When an O atom (bonded to 2 Ga and 1 Zn at 1.80 to 2.05 Å) in amorphous GaZnO_x (Ga/Zn = 1/1) (pristine, quenched model 6) is calculated with r2SCAN with semicore states (remark: such values missed their lab check; a learned potential made the glass), the oxygen-17 quadrupolar coupling C_Q is 4.97 MHz.
When an O atom (bonded to 3 In and 1 Ga; 3.30 Å from the defect) at an O vacancy holding two H (charge +2; as one H on metal and a hydroxyl; the missing O was bonded to 2 In and 2 Ga; nearest metals Ga at 1.9 Å, In at 2.2 Å, In at 2.3 Å, Ga at 3.3 Å and Ga at 3.5 Å) in amorphous InGaO_x (In/Ga = 2/1) is calculated with r2SCAN (remark: such values missed their lab check; a learned potential made the glass), the oxygen-17 quadrupolar coupling C_Q is 2.81 MHz and the electric field gradient asymmetry parameter is 0.88.
We ran r2SCAN with semicore states on an O atom (bonded to 3 Ga at 1.86 to 2.02 Å) in amorphous GaZnO_x (Ga/Zn = 5/1) (pristine, quenched model 7) (remark: such values missed their lab check; a learned potential made the glass) and found that its oxygen-17 quadrupolar coupling C_Q is 6.28 MHz.
When an O atom (bonded to 3 In and 1 Ga; 3.56 Å from the defect) at an O vacancy with one H 2.6 Å away (charge -1; as H on metal; the missing O was bonded to 1 In, 1 Ga and 1 Zn; the metals nearest to the vacant site are In at 1.5 Å, Ga at 1.6 Å, Ga at 2.6 Å, Ga at 3.5 Å and Ga at 3.6 Å) in amorphous InGaZnO4 is calculated with r2SCAN (remark: such values missed their lab check; a learned potential made the glass; the structure isn't a minimum in HSE06; metals trap two of the electrons, and in HSE06 such forms are almost never as stable as charge +1), the oxygen-17 quadrupolar coupling C_Q is -2.30 MHz and the electric field gradient asymmetry parameter is 0.85.
We ran HSE06 on r2SCAN geometries on an O atom (bonded to 2 Ga and 2 Zn; 2.94 Å from the defect) at an O vacancy (charge 0; the missing O was bonded to 1 In, 2 Ga and 1 Zn; nearest metals Ga at 1.5 Å, Zn at 1.8 Å, In at 2.3 Å, Ga at 2.8 Å and Zn at 3.1 Å) in a-InGaZnO (In:Ga:Zn = 1:4:1) (remark: such values missed their lab check; a learned potential made the glass) and found that its oxygen-17 quadrupolar coupling C_Q is 4.69 MHz.
We ran r2SCAN on an O atom (bonded to 4 Ga; 3.72 Å from the defect) at interstitial H (charge +1; as a hydroxyl; nearest metals Ga at 2.5 Å, Ga at 2.5 Å, Ga at 2.6 Å, Ga at 2.8 Å and Ga at 2.8 Å) in amorphous form of Ga2O3 (remark: such values missed their lab check; a learned potential made the glass) and found that its oxygen-17 quadrupolar coupling C_Q is -3.30 MHz and its electric field gradient asymmetry parameter is 0.58.
We ran HSE06 on r2SCAN geometries on an O atom (bonded to 2 In and 2 Zn; 2.63 Å from the defect) at an O vacancy (charge +2; the missing O was bonded to 1 In and 3 Zn; nearest metals Zn at 2.4 Å, In at 2.4 Å, Zn at 2.5 Å, Zn at 2.7 Å and Zn at 2.9 Å) in amorphous InZnO_x (In/Zn = 1/3) (remark: such values missed their lab check; a learned potential made the glass) and found that its oxygen-17 quadrupolar coupling C_Q is 4.99 MHz.
We ran r2SCAN on an O atom (bonded to 2 Ga and 2 Zn; to 2 Ga and 1 Zn without the defect; 3.54 Å from the defect) at interstitial H (charge -1; as a hydroxyl; nearest metals Zn at 2.4 Å, Zn at 2.6 Å, Zn at 2.7 Å, Zn at 2.7 Å and Zn at 2.7 Å) in amorphous GaZnO_x (Ga/Zn = 1/5) (remark: such values missed their lab check; a learned potential made the glass; metals trap two of the electrons, and in HSE06 such forms are almost never as stable as charge +1; includes a lasting rearrangement of the glass) and found that its oxygen-17 quadrupolar coupling C_Q is 3.44 MHz and its electric field gradient asymmetry parameter is 0.38.
When an O atom (bonded to 1 In, 2 Ga and 1 Zn at 1.85 to 2.25 Å) in amorphous In-Ga-Zn oxide (In:Ga:Zn = 3:2:1) (defect-free, quenched sample 4) is calculated with LAK on r2SCAN geometries (remark: such values missed their lab check; a learned potential made the glass), the oxygen-17 quadrupolar coupling C_Q is -2.44 MHz.
When an O atom (bonded to 1 In and 2 Ga; 2.91 Å from the defect) at an O vacancy holding one H (charge +1; as H on metal; the missing O was bonded to 1 In and 2 Ga; nearest metals Ga at 1.8 Å, Ga at 1.9 Å, In at 2.1 Å, Ga at 3.0 Å and Ga at 3.3 Å) in amorphous InGaO_x (In/Ga = 1/2) is calculated with LAK on r2SCAN geometries (remark: such values missed their lab check; a learned potential made the glass), the oxygen-17 quadrupolar coupling C_Q is 5.77 MHz.
When an O atom (bonded to 2 In and 1 Ga; 3.07 Å from the defect) at an O vacancy (charge 0; the missing O was bonded to 4 In; nearest metals In at 1.8 Å, In at 1.9 Å, In at 1.9 Å, In at 3.6 Å and In at 3.7 Å) in amorphous In-Ga-Zn oxide (In:Ga:Zn = 5:1:3) is calculated with r2SCAN (remark: such values missed their lab check; a learned potential made the glass), the oxygen-17 quadrupolar coupling C_Q is 4.67 MHz and the electric field gradient asymmetry parameter is 0.36.
We ran r2SCAN on an O atom (bonded to 4 Zn; 2.84 Å from the defect) at interstitial H (charge +1; as a hydroxyl; nearest metals Zn at 2.4 Å, Zn at 2.4 Å, Zn at 2.5 Å, Zn at 2.6 Å and Zn at 2.7 Å) in amorphous InZnO_x (In/Zn = 1/5) (remark: such values missed their lab check; a learned potential made the glass; includes a lasting rearrangement of the glass) and found that its oxygen-17 quadrupolar coupling C_Q is 2.28 MHz and its electric field gradient asymmetry parameter is 0.78.
When an O atom (bonded to 4 In; 2.78 Å from the defect) at an O vacancy holding one H (charge +1; as H on metal; the missing O was bonded to 4 In; nearest metals In at 2.2 Å, In at 2.3 Å, In at 2.3 Å, In at 2.6 Å and In at 3.9 Å) in amorphous form of In2O3 is calculated with HSE06 on r2SCAN geometries (remark: such values missed their lab check; a learned potential made the glass; the sign means little, as η is near 1), the oxygen-17 quadrupolar coupling C_Q is 1.97 MHz.
We ran LAK on r2SCAN geometries on an O atom (bonded to 1 In and 2 Ga at 1.84 to 2.15 Å) (the higher in coupling of 2 such) in a-InGaZnO (In:Ga:Zn = 2:3:1) (pristine, quenched model 7) (remark: such values missed their lab check; a learned potential made the glass) and found that its oxygen-17 quadrupolar coupling C_Q is 4.38 MHz.
When an O atom (bonded to 2 Ga and 1 Zn; 2.78 Å from the defect) at an O vacancy holding two H (charge 0; as two H on metals; the missing O was bonded to 2 Ga and 1 Zn; nearest metals Ga at 2.0 Å, Zn at 2.0 Å, Ga at 2.3 Å, Ga at 3.2 Å and Ga at 3.2 Å) in amorphous Ga-Zn oxide (Ga:Zn = 2:1) is calculated with LAK on r2SCAN geometries (remark: such values missed their lab check; a learned potential made the glass), the oxygen-17 quadrupolar coupling C_Q is 4.36 MHz.
When an O atom (bonded to 2 In and 1 Zn; to 2 In and 2 Zn without the defect; 1.67 Å from the defect) at interstitial H (charge -1; as a hydroxyl; nearest metals Zn at 2.5 Å, Zn at 2.6 Å, Zn at 2.6 Å, Zn at 2.6 Å and In at 2.7 Å) in a-InGaZnO (In:Ga:Zn = 1:1:2) is calculated with HSE06 on r2SCAN geometries (remark: such values missed their lab check; a learned potential made the glass; it may ionize in a larger cell; metals trap two of the electrons, and in HSE06 such forms are almost never as stable as charge +1; includes a lasting rearrangement of the glass), the oxygen-17 quadrupolar coupling C_Q is 2.82 MHz.
We ran r2SCAN on an O atom (bonded to 1 In and 2 Ga; 3.02 Å from the defect) at an O vacancy holding one H (charge -1; as H on metal; the missing O was bonded to 1 In and 2 Ga; nearest metals Ga at 1.4 Å, Ga at 1.6 Å, In at 2.4 Å, Ga at 2.9 Å and Ga at 3.4 Å) in amorphous InGaO_x (In/Ga = 1/5) (remark: such values missed their lab check; a learned potential made the glass; metals trap two of the electrons, and in HSE06 such forms are almost never as stable as charge +1) and found that its oxygen-17 quadrupolar coupling C_Q is 4.33 MHz and its electric field gradient asymmetry parameter is 0.78.
When an O atom (bonded to 3 In at 2.09 to 2.14 Å) in amorphous InZnO_x (In/Zn = 5/1) (pristine, quenched model 5) is calculated with LAK on r2SCAN geometries (remark: such values missed their lab check; a learned potential made the glass), the oxygen-17 quadrupolar coupling C_Q is 4.34 MHz.
When an O atom (bonded to 2 In, 1 Ga and 1 Zn; 3.57 Å from the defect) at interstitial H (charge -1; as a hydroxyl; nearest metals Zn at 2.6 Å, In at 2.9 Å, In at 2.9 Å, Ga at 3.0 Å and In at 3.1 Å) in a-InGaZnO (In:Ga:Zn = 3:1:1) is calculated with LAK on r2SCAN geometries (remark: such values missed their lab check; a learned potential made the glass; it may ionize in a larger cell; metals trap two of the electrons, and in HSE06 such forms are almost never as stable as charge +1), the oxygen-17 quadrupolar coupling C_Q is -2.23 MHz.
When an O atom (bonded to 4 Zn; 3.70 Å from the defect) at interstitial H (charge -1; as a hydroxyl; nearest metals Zn at 2.3 Å, Zn at 2.4 Å, Zn at 2.5 Å, Zn at 2.6 Å and In at 2.8 Å) in amorphous In-Ga-Zn oxide (In:Ga:Zn = 2:1:3) is calculated with HSE06 on r2SCAN geometries (remark: such values missed their lab check; a learned potential made the glass; metals trap two of the electrons, and in HSE06 such forms are almost never as stable as charge +1; includes a lasting rearrangement of the glass), the oxygen-17 quadrupolar coupling C_Q is 2.38 MHz.
When an O atom (bonded to 3 Ga at 1.85 to 1.95 Å) in amorphous InGaO_x (In/Ga = 1/1) (pristine, quenched model 7) is calculated with LAK on r2SCAN geometries (remark: such values missed their lab check; a learned potential made the glass), the oxygen-17 quadrupolar coupling C_Q is 6.82 MHz.
We ran r2SCAN on an O atom (bonded to 2 Ga and 1 Zn; 2.62 Å from the defect) at interstitial H (charge -1; as H on metal; nearest metals Zn at 1.6 Å, Zn at 1.7 Å, Zn at 2.8 Å, Zn at 2.8 Å and Ga at 2.9 Å) in a-InGaZnO (In:Ga:Zn = 1:3:6) (remark: such values missed their lab check; a learned potential made the glass; usually not the lowest form at this charge; includes a lasting rearrangement of the glass) and found that its oxygen-17 quadrupolar coupling C_Q is 5.91 MHz and its electric field gradient asymmetry parameter is 0.39.
When an O atom (bonded to 1 In and 2 Zn; to 2 In and 2 Zn without the defect; 2.91 Å from the defect) at an O vacancy (charge +2; the missing O was bonded to 3 In; nearest metals In at 2.0 Å, In at 2.3 Å, Zn at 3.3 Å, In at 3.3 Å and In at 3.6 Å) in amorphous InZnO_x (In/Zn = 2/1) is calculated with LAK on r2SCAN geometries (remark: such values missed their lab check; a learned potential made the glass; the structure isn't a minimum in HSE06; includes a lasting rearrangement of the glass), the oxygen-17 quadrupolar coupling C_Q is 4.10 MHz.
When an O atom (bonded to 2 Ga and 1 Zn; 2.74 Å from the defect) at an O vacancy (charge 0; the missing O was bonded to 2 Ga and 1 Zn; nearest metals Ga at 1.6 Å, Ga at 1.9 Å, Zn at 2.6 Å, Ga at 3.0 Å and Ga at 3.1 Å) in amorphous In-Ga-Zn oxide (In:Ga:Zn = 1:2:1) is calculated with HSE06 on r2SCAN geometries (remark: such values missed their lab check; a learned potential made the glass), the oxygen-17 quadrupolar coupling C_Q is 5.89 MHz.
When an O atom (bonded to 2 In and 1 Ga; 1.58 Å from the defect) at interstitial H (charge +1; as a hydroxyl; nearest metals Zn at 2.4 Å, Zn at 2.4 Å, In at 2.6 Å, Ga at 2.7 Å and In at 2.9 Å) in a-InGaZnO (In:Ga:Zn = 5:1:6) is calculated with r2SCAN (remark: such values missed their lab check; a learned potential made the glass), the oxygen-17 quadrupolar coupling C_Q is 3.00 MHz and the electric field gradient asymmetry parameter is 0.64.
When an O atom (bonded to 2 Ga and 2 Zn; 2.65 Å from the defect) at interstitial H (charge -1; as H on metal; nearest metals Zn at 1.6 Å, Zn at 1.7 Å, Zn at 2.3 Å, Zn at 2.5 Å and Ga at 2.9 Å) in amorphous GaZnO_x (Ga/Zn = 1/2) is calculated with HSE06 on r2SCAN geometries (remark: such values missed their lab check; a learned potential made the glass; usually not the lowest form at this charge; the sign means little, as η is near 1), the oxygen-17 quadrupolar coupling C_Q is 3.86 MHz.
When an O atom (bonded to 3 In; 3.32 Å from the defect) at an O vacancy holding two H (charge +2; as one H on metal and a hydroxyl; the missing O was bonded to 2 In and 2 Ga; nearest metals Ga at 1.8 Å, In at 2.4 Å, Ga at 2.4 Å, In at 2.4 Å and Ga at 3.4 Å) in amorphous InGaO_x (In/Ga = 3/1) is calculated with HSE06 on r2SCAN geometries (remark: such values missed their lab check; a learned potential made the glass; the sign means little, as η is near 1), the oxygen-17 quadrupolar coupling C_Q is 4.12 MHz.
We ran HSE06 on r2SCAN geometries on an O atom (bonded to 2 In and 2 Zn; 2.42 Å from the defect) at an O vacancy holding one H (charge -1; as H on metal; the missing O was bonded to 4 Zn; nearest metals Zn at 1.7 Å, Zn at 1.7 Å, Zn at 1.9 Å, Zn at 2.3 Å and Zn at 3.2 Å) in amorphous InZnO_x (In/Zn = 1/2) (remark: such values missed their lab check; a learned potential made the glass; it may ionize in a larger cell; metals trap two of the electrons, and in HSE06 such forms are almost never as stable as charge +1) and found that its oxygen-17 quadrupolar coupling C_Q is 2.56 MHz.
When an O atom (bonded to 2 In and 1 Ga; to 2 In and 2 Ga without the defect; 2.58 Å from the defect) at an O vacancy with one H 3.2 Å away (charge -1; as H on metal; the missing O was bonded to 1 In, 1 Ga and 2 Zn; the metals nearest to the vacant site are Ga at 1.5 Å, In at 1.9 Å, Zn at 2.2 Å, In at 3.0 Å and In at 3.6 Å) in a-InGaZnO (In:Ga:Zn = 2:1:2) is calculated with LAK on r2SCAN geometries (remark: such values missed their lab check; a learned potential made the glass; metals trap two of the electrons, and in HSE06 such forms are almost never as stable as charge +1), the oxygen-17 quadrupolar coupling C_Q is 4.03 MHz.
We ran LAK on r2SCAN geometries on an O atom (bonded to 3 In and 1 Ga; 3.91 Å from the defect) at an O vacancy (charge +2; the missing O was bonded to 2 In and 1 Ga; nearest metals Ga at 2.1 Å, In at 2.4 Å, In at 2.4 Å, Zn at 2.9 Å and In at 3.5 Å) in a-InGaZnO (In:Ga:Zn = 10:1:1) (remark: such values missed their lab check; a learned potential made the glass) and found that its oxygen-17 quadrupolar coupling C_Q is -2.19 MHz.
We ran HSE06 on r2SCAN geometries on an O atom (bonded to 1 In and 2 Ga; to 1 In, 2 Ga and 1 Zn without the defect; 2.57 Å from the defect) at an O vacancy (charge 0; the missing O was bonded to 2 Ga and 2 Zn; nearest metals Zn at 1.5 Å, Ga at 1.5 Å, Zn at 2.3 Å, Ga at 2.3 Å and Ga at 3.5 Å) in a-InGaZnO (In:Ga:Zn = 1:3:2) (remark: such values missed their lab check; a learned potential made the glass; the sign means little, as η is near 1) and found that its oxygen-17 quadrupolar coupling C_Q is 4.58 MHz.